| Compound | Symmetry | Functional | Epitaxial strain on silicon (111) at the optimal symmetry-conserving lattice match [%] | Minimum matching area on Si(111) within 2% lattice mismatch [Å²] | Lattice mismatch strain with Si(111) for the best simple match that retains symmetry [%] | ε_misfit on Si(111) (best simple lattice match) [%] |
|---|---|---|---|---|---|---|
| MnAs | P63/mmc | DFT (r2SCAN) | 3.5 | 154 | 3.5 | 3.5 |
| MoBeK6O4F6 | R3m, #160 | DFT (r2SCAN) | 0.4 | 51 | 0.4 | 0.4 |
| Co5Si2 | R-3m | DFT (r2SCAN) | 1.5 | 13 | 1.5 | 1.5 |
| Ag6Mo2O7IF3 | P3m1 | DFT (r2SCAN) | 0.7 | 51 | 0.7 | 0.7 |
| Co7Mn4Si4 | P-43m, #215 | DFT (r2SCAN) | 1.8 | 51 | 1.8 | 1.8 |